Simulation summary

reduced-density amorphous InGaZnO4 (ρ = 5.53 g cm⁻³), O atom (bonded to 1 In and 2 Ga; 2.86 Å from the defect) at an O vacancy holding one H (charge -1; as H on metal; the missing O was bonded to 1 Ga and 2 Zn; nearest metals Ga at 1.8 Å, Zn at 2.1 Å, Zn at 2.6 Å, In at 2.9 Å and Ga at 3.1 Å)
functional: LAK on r²SCAN geometries
remark: such values missed their lab check; a learned potential made the glass; the structure isn't a minimum in HSE06; it may ionize in a larger cell; metals trap two of the electrons, and in HSE06 such forms are almost never as stable as charge +1; includes a lasting rearrangement of the glass
C_Q(¹⁷O): 4.94 MHz